DFT results

LDA predicts that a SnSSe (Se-Sn-S from the bottom) on GaSe bilayer in AbbA AcB stacking (sites lettered from the bottom, anions in capitals, strained to a common lattice) (remark: not checked against measurements) has a relative energy ΔE referenced to AbbA BaC stacking of 67.01 meV per unit cell, a vdW gap d$_{vdW}$ (atomic plane to atomic plane) of 3.762 Å and a ΔV (top vacuum − bottom vacuum) of -346.0 mV.
rev-vdW-DF2 gives a HfSSe-GaSe heterobilayer in AbbA CbA stacking with HfSSe uppermost, its Se atoms at the interface, Hf in the middle and S outermost (sites lettered from the bottom, anions in capitals, strained to a common lattice) (remark: not checked against measurements; sensitive to the choice of valence shells) a relative energy ΔE referenced to AbbA BaC stacking of -14.78 meV per unit cell and a vdW gap d$_{vdW}$ (atomic plane to atomic plane) of 3.101 Å.